{"formula": "Cu", "sg": "Fm-3m", "case": "F-S pair (F on Cu's site and S on Cu's site), 108-site cell, d_pair = 3.02 Å, site-to-site distance 3.57 Å, 4 host neighbors in common", "xc": "r²SCAN", "shortest S-Cu interatomic distance [angstrom]": 2.50, "S off-site displacement [angstrom]": 0.08}
{"formula": "Si", "case": "C_{i}–N_{Si} pair, ground-state structure at each charge state q", "xc": "HSE06", "(0/−) acceptor level above the valence band [eV]": 0.97, "dε(0/-1)/dP, referenced to the VBM [meV/GPa]": -15, "pressure derivative of the (0/-1) level depth below the conduction-band minimum [meV/GPa]": -3}
{"formula": "cyclo[CCHCHCHCH] adsorbed on Mo(111)", "xc": "r²SCAN+rVV10//rev-vdW-DF2", "remark": "the same calculation in rev-vdW-DF2 missed its lab check", "E_form using CH4 gas and H2 gas as references [eV]": 4.70}
{"formula": "uncovered (0001) face of ruthenium", "case": "Si atom (in C4H11OSi; bonded to O and 2 C, and to 2 Ru of the surface) of reacted SiMe3(OEt) (split into C4H11OSi (on Ru) and CH3 (on Ru)), adsorbate coverage of 0.99 per nm²", "xc": "r²SCAN+rVV10", "remark": "other products may be lower", "silicon–oxygen bond length [angstrom]": 1.69, "shortest Si–C bond length [angstrom]": 1.88, "d_max(Si–C) [angstrom]": 1.91, "length of the shortest bond from silicon to surface ruthenium [angstrom]": 2.40, "distance from Si to the farthest surface Ru atom bonded to it [angstrom]": 2.89, "vertical offset Δz from the highest non-H atom of the pre-adsorption surface [angstrom]": 2.3}
{"formula": "free-standing (100) slab of monoclinic (P21/c) ZrO2 with 6 cation layers", "case": "surface loading of 1 NH3 for every 28 Å² of each face", "xc": "r²SCAN on r²SCAN+rVV10 geometries", "remark": "not checked against measurements; sensitive to the arrangement of H", "unsigned vacuum potential jump ΔV_vac between opposite faces [eV]": 0.00}
{"formula": "the aqueous equilibrium [Sn(OH)4(H2O)2] + C2H2O4 ⇌ [Sn(C2O4)(OH)2(H2O)2] + 2 H2O", "case": "ligand, in any protonation state: oxalate", "xc": "DLPNO-CCSD(T)/CBS//B3LYP-D4 plus ωB97M-V/SMD solvation with no outer waters", "remark": "not checked against measurements, and ωB97M-V/SMD's mean absolute error on binding constants is 8.1 log units", "log K at 25 °C": 11.6}
{"formula": "NaCl", "sg": "Fm-3m", "case": "(111) surface, 16.2 Å thick slab, stepped cut, 7.92 × 7.92 Å surface cell, γ = 60°", "xc": "r²SCAN", "remark": "may depend on the slab's thickness; may be a surface state", "depth of the highest filled level below the vacuum level (the lower of its 2 distinct values) [eV]": 6.05, "depth of the highest filled level below the vacuum level (the higher of its 2 distinct values) [eV]": 7.35}
{"formula": "α-BeO", "case": "C_{Be} defect, q = +2, w/o free-carrier scattering, directional avg.", "xc": "PBEsol (partly with r²SCAN force constants) + T-matrix and Boltzmann transport", "remark": "the same calculation in r2SCAN missed its lab check on dopants that give free carriers; the defect's scattering is probably a little low", "lattice thermal conductivity (LTC) with 1 × 10^17 defects/cm^3 at T = 300 K [W m-1 K-1]": 370, "κ_ph (T = 300 K, n_def = 1 × 10¹⁸ cm⁻³) [W m-1 K-1]": 365, "lattice thermal conductivity at 300 K for a defect concentration of 1 × 10¹⁹ cm⁻³ [W m-1 K-1]": 323, "κ_latt(300 K) at a defect concentration of 1×10²⁰ cm⁻³ [W m-1 K-1]": 192, "κ_ph (T = 300 K, n_def = 1 × 10²¹ cm⁻³) [W m-1 K-1]": 92.8}
{"formula": "AlH2(N(CH3)3) adsorbed on the Co(0001) surface", "xc": "r²SCAN+rVV10//rev-vdW-DF2", "remark": "the same calculation in rev-vdW-DF2 missed its lab check", "formation energy (reference phases: Al(s), CH4(g), NH3(g), H2(g)) [eV]": 0.37}
{"formula": "SiCl2 adsorbed on α-cristobalite SiO2(101) with 2.4 × 10¹⁴ OSiMe3 and 2.4 × 10¹⁴ OH per cm²", "case": "coverage 0.61 per nm², reacted: SiCH3Cl2 (with CH3 from the surface, on Si)", "xc": "rev-vdW-DF2//r²SCAN+rVV10", "remark": "not checked against measurements; one of several forms of this termination; other products may be lower", "ΔE_ads, reactive, from the gas phase (exothermic < 0) [eV]": -1.67}
{"formula": "amorphous In-Ga mixed oxide with a molar In-to-Ga ratio of 1:2", "case": "O atom (bonded to 2 In and 1 Ga at 1.89 to 2.10 Å), quenched structure 2, no defects", "xc": "r²SCAN", "remark": "such values missed their lab check; a learned potential made the glass", "oxygen-17 quadrupolar coupling C_Q [MHz]": 5.03, "quadrupole asymmetry parameter η": 0.37}
{"formula": "amorphous Ga-Zn mixed oxide with a molar Ga-to-Zn ratio of 5:1", "case": "O atom (bonded to 3 Ga; 3.10 Å from the defect) at an O vacancy holding two H (charge 0; as two H on metals; the missing O was bonded to 3 Ga; nearest metals Ga at 1.6 Å, Ga at 2.0 Å, Ga at 2.1 Å, Ga at 3.5 Å and Ga at 3.5 Å)", "xc": "HSE06 on r²SCAN geometries", "remark": "such values missed their lab check; a learned potential made the glass", "oxygen-17 quadrupolar coupling C_Q [MHz]": 4.34}
{"formula": "monoclinic Ga2O3", "case": "Mg_{Ga} defect, charge 0, spin 1/2, on the Ga site with 6 O at a mean 2.00 Å, about C1 symmetry, nucleus: Ga with 6 O at 1.93 to 2.09 Å, 2.09 Å from the atom with the most spin", "xc": "HSE06", "remark": "the isotropic part lacks core polarization", "⁶⁹Ga A-tensor eigenvalue of least magnitude [MHz]": -39.7, "intermediate-magnitude principal value of the ⁶⁹Ga hyperfine tensor [MHz]": -40.4, "⁶⁹Ga principal hyperfine coupling constant (largest in magnitude) [MHz]": -41.0}
{"formula": "adlayer of Me-amd on Si-terminated CoSi2(111)", "case": "1.49 nm² cell, Me-amd: N,N'-dimethylacetamidinate", "xc": "RPBE//rev-vdW-DF2", "remark": "not checked against measurements; at best metastable in rev-vdW-DF2; a forced packing, past saturation", "mean formation energy per adsorbate at 4.7 per nm², referenced to CH4(g), NH3(g) and H2(g) [eV]": 7.02}
{"formula": "wurtzite AlN with Ca on 16.7% of the cation sites and Ge on 16.7% of the cation sites", "case": "stress-free, one quasi-random Al32Ca8Ge8N48 cell", "xc": "PBEsol", "c-axis longitudinal acoustic velocity with piezoelectric stiffening [km s⁻¹]": 8.88}
{"formula": "Si at the Σ9 (221)[1-10] symmetric tilt grain boundary in fcc Rh", "case": "one solute atom per 0.87 nm²", "xc": "PBEsol", "remark": "the same calculation in r2SCAN missed its lab check", "lowest segregation energy, referenced to a substitutional site in bulk Rh (negative values favour segregation) [eV]": -0.56}